DFT results

Crystal & Symmetry & System & Functional & Result \\
\hline
Sc2Se2Te & R3m, rhombohedral & - & r2SCAN+rVV10 & directionally averaged hole effective mass (harmonic mean) 0.479 m_0 \\
HfTiN2S & I4mm, tetragonal & -1% biaxial strain in the (001) plane & LC-ωPBE+SOC & mean atomic volume 17.7 Å³ per atom \\
ordered Si0.5Ge0.5S2 & P21, monoclinic & - & SCAN+rVV10 & mean atomic volume 23.5 Å³ per atom \\
BeAl2Te4 & I-4, tetragonal & - & PET-OMat-S (machine-learned potential) & G_VRH 22.42 GPa; modulus of elasticity (Hill average) 55.09 GPa; C11 53.30 GPa; C12 25.66 GPa; C13 23.29 GPa; C33 53.52 GPa \\